| Crystal | Space group | System | Method | Remark | Result |
|---|---|---|---|---|---|
| Pd₂Si (palladium silicide) | P6̄2m | C at a vacancy trap on the Si sublattice, lowest-energy Si site, C coordinated to 6 Pd | DFT-r2SCAN | - | Bader charge on C -0.49 e; C Bader volume 9.3 Å^3 |
| Ir(111) with one fcc-bound O atom per four top-layer Ir atoms (2×2 periodicity) | - | C atom (in C7H9Ru; bonded to 3 H and C) of the adsorbed product of the step Ru(EtCp)2 → Ru(EtCp)* + EtCp*, 0.98 nm⁻² coverage | r2SCAN on r2SCAN+rVV10 geometries | the product may have lower forms | ground-state Bader charge of C 0.00 e; C Bader charge (core-hole state, incl. hole charge) -1.12 e; adsorbate's uptake of Bader electrons in response to core ionisation (overstates the charge transfer) 0.61 |